Simulation summary

r2SCAN with HSE06 band edges predicts that nickel on the niobium site (NiNb) in NbInO4 in C2/m has a luminescence band width at 300 K for capture of an electron by the defect with charge -1 of 0.66 eV.
r2SCAN+rVV10 predicts that the (110) Bi5InLa2 surface in Cmmm (terminated by a half layer of Bi, with La beneath) has a scalar surface stress ½ Tr f (positive if tensile) of 1.0 N/m.
DFT (r2SCAN) predicts that the (10-11) Nb4FeS8 surface in P6_3/mmc (terminated by a half layer of S, with a half layer of Fe, a half layer of S, 2 S and 4 Nb beneath) has a γ_avg of 1.07 J/m^2 and an average isotropic surface stress (positive = tensile) of 0.7 N/m.
DFT (r2SCAN) gives the (110) Pd5Mn3 surface in Cmmm (MnPd-terminated, with Pd beneath) a workfunction of 3.99 eV.
r2SCAN+rVV10 gives the (100) C14H12N4PbS2 surface in Pc (H-terminated, with a half layer of C, N, H (out of HS) and C beneath, from the bulk band edges) a valence band maximum below the vacuum level of 6.08 eV.
r2SCAN+rVV10 gives the (010) ScNH3Br3 surface in P-1 (Br-terminated, with Br beneath) a scalar surface stress ½ Tr f (positive if tensile) of 0.2 N/m.
DFT (r2SCAN) predicts that the (100) CrV2Ge surface in P4_2/mmc (V-terminated, with V2Ge beneath) has a workfunction of 3.61 eV.
hybrid DFT (HSE06) gives the (11-1) AgTiO5As surface in C2/c (O-terminated, with Ti beneath, from the bulk band edges) an electron affinity (EA) of 4.00 eV.
r2SCAN with HSE06 band edges predicts that samarium on the neodymium site (SmNd) in NdSO5H in P2_1/c (in the growth limit that most favours this defect) (remark: further charges may be stable) has a formation energy in the 0 charge state with the Fermi level at the valence band maximum of 0.06 eV.
hybrid DFT (HSE06) gives nitrogen on the oxygen site (NO) in TaLaBa2O6 in C2/m (Wyckoff position 8j (0.04, 0.27, 0.31)) (remark: further charges may be stable) a trap level E_t − E_v (+2/+3) of 1.39 eV, a trap depth E_c − E_t (+2/+3) of 3.70 eV, a trap level E_t − E_v (+1/+2) of 1.96 eV, a trap depth E_c − E_t (+1/+2) of 3.14 eV, a trap level E_t − E_v (-1/+1) of 2.11 eV and a trap depth E_c − E_t (-1/+1) of 2.99 eV.
r2SCAN+rVV10 gives the (001) ordered Rb0.5Li0.5Br surface in Cmcm (terminated by a half layer of Br, with RbLiBr beneath) a filled surface-state level above E_v of 0.60 eV and a scalar surface stress ½ Tr f (positive if tensile) of -0.1 N/m.
r2SCAN with HSE06 band edges predicts that Dy on Ca's site in Ca3Cu2Zn2As4 in P-3m1 (site 1a at 0 0 0) (remark: 4f levels left out) has a trap level E_t − E_v (0/+1) of 0.61 eV and a donor ionization energy (0/+1) of 0.06 eV.